DFT results

Task: estimate the harmonic transition-state theory on RPBE//rev-vdW-DF2 result for the reaction SiHCl3* → SiHCl2* + Cl* on Mo(321) (remark: it probably has a faster way to split; the saddle is mainly another motion than the bond's breaking; further bonds break past the saddle).
Answer: log10 of the forward rate constant in s⁻¹ at 200 °C 7.9, log10 of the forward rate constant in s⁻¹ at 300 °C 8.7, log10 of the forward rate constant in s⁻¹ at 400 °C 9.3, lg(k$_{rev}$/s⁻¹) at 300 °C, site-normalised, unit coverages -19.7 and log10 of the reaction probability per gas-surface collision at 300 °C -8.2

Q: What does r2SCAN with semicore states give for a Zn atom (bonded to 4 O at 1.86 to 2.13 Å) in a-InGaZnO$_4$ at a low density of 4.75 g/cm³ (no defects, quench #5) (remark: such values missed their lab check; a learned potential made the glass)?
A: The ⁶⁷Zn quadrupole coupling C_Q (eQV_zz/h) is -41.0 MHz.

Q: What does r²SCAN give for Zr at the (10$\bar{1}$1)[1$\bar{2}$10] symmetric tilt grain boundary of hcp Ru (solute at the most compressed Ru site of the GB, 1 atom per 0.66 nm²) (remark: this method missed its lab check)?
A: The segregation energy relative to a substitutional site in bulk Ru (negative = favorable segregation) is 0.31 eV.

Q: What does HSE06 give for the Tc$_{Si}$ defect in alpha-quartz silicon dioxide (ground-state configuration in each charge state) (remark: the supercell may bias an open shell's anisotropy; not checked against measurements)?
A: The min eig(P$_{ij}$), elastic dipole tensor, q = +1, E$_F$ − E$_{VBM}$ = 0 (positive for expansion) is -1.1 eV, the elastic dipole P$_{mid}$ (intermediate eigenvalue, positive for outward expansion of the crystal), charge +1, E$_F$ = VBM is 1.2 eV and the maximum eigenvalue of the elastic dipole tensor P$_{ij}$ for q = +1 and E$_F$ = E$_{VBM}$ (positive = expansive) is 2.5 eV.

Q: What does r2SCAN+rVV10 give for initially bare monoclinic HfO2(-111), after adsorbing 5.3 HF per nm² (1.31 nm² cell) (remark: a rebuilt layer, which a real surface needn't reach; from a provisional projection)?
A: The arithmetic mean of the H-O ICOHP over added H atoms bonded to 1 O is -9.01 eV and the mean H-O bond order (ICOBI) for added H bonded to 1 O is 0.74.

Task: estimate the r2SCAN+rVV10 result for wurtzite GaN doped with 8.33% Nd on the cation sites (no applied stress, one quasirandom Ga$_{44}$Nd$_4$N$_{48}$ supercell, lowest-energy route found for polarity inversion of 48 f.u., path unconstrained) (remark: not checked against measurements).
Answer: transition-state energy for polarization switching, relative to the initial polar state 94.4 meV per formula unit

Q: What does r2SCAN with semicore states give for a Ga atom (bonded to 5 O at 1.87 to 2.03 Å) in amorphous In-Ga-Zn oxide (In:Ga:Zn = 2:1:1) (defect-free, quenched sample 4) (remark: such values missed their lab check; a learned potential made the glass)?
A: The ⁷¹Ga quadrupolar coupling constant C_Q is -6.3 MHz.